According to r²SCAN, GeNiY (#62) has a DOS near EF (about ±0.4 eV) of 0.537 states/eV per atom. According to MACE-MPA-0 (machine-learned potential), a C-for-N substitution (next to 4 Hf and 2 Zr) in ordered Hf₀.₅Zr₀.₂₅Ti₀.₂₅N (#123) (1 in every 16 substituted) has a substitution energy of 1.26 eV. At the HSE06 level, a neutral interstitial H atom in Hf₅Sb₃ (#69) (32-atom cell, Hf-rich growth conditions) (remark: doubtful: it includes the strain energy of another functional's geometry) shows a defect formation enthalpy ΔHf of -0.68 eV. At the r²SCAN level, Pb substituting for Hf in HfNi2Si2 (I4/mmm) (1 in 5) shows a substitution energy of 4.65 eV.